| formula | symmetry | case | theory | remark | result |
|---|---|---|---|---|---|
| Al5W | P6322 | stoichiometric crystal | r²SCAN + transition-state theory with r²SCAN vibrations | this method missed its lab check on diffusion in compounds; a lower path may exist | local Arrhenius slope −kB ∂ln D/∂(1/T) at 300 °C for net-transport, non-tracer D of W along c 5.34 eV; log₁₀ of the c-axis W diffusivity for net mass transport (not the tracer diffusivity) in cm²/s at 100 °C -71.1; log₁₀ of the c-axis W diffusivity for net mass transport (not the tracer diffusivity) in cm²/s at 300 °C -46.0; log₁₀ of the c-axis W diffusivity for net mass transport (not the tracer diffusivity) in cm²/s at 400 °C -39.0; Arrhenius pre-exponential term for net W transport diffusivity along [001], not tracer diffusivity 10 cm²/s; activation volume of the non-tracer, net-transport diffusivity of W in the [001] direction 0.46 atomic volumes |
| pentatungsten trisilicide | I4/mcm | Si excess of 0.2 at.% | PBEsol + transition-state theory with r²SCAN vibrations | the same calculation in r2SCAN missed its lab check on diffusion in compounds; leaves out a mechanism that could be faster; a lower path may exist | Arrhenius activation energy of the basal-plane mass-transport diffusion coefficient of W (not the tracer coefficient) at 300 °C 4.43 eV; lg(D⊥c/(cm²/s)) of W, net-transport non-tracer diffusivity, T = 100 °C -62.4; lg(D⊥c/(cm²/s)) of W, net-transport non-tracer diffusivity, T = 300 °C -41.8; lg(D⊥c/(cm²/s)) of W, net-transport non-tracer diffusivity, T = 400 °C -36.0 |